DFT results

Calculations on HfVSi2O7 (C2) with AK13 yield a largest spin moment on one atom of 2.768 μB.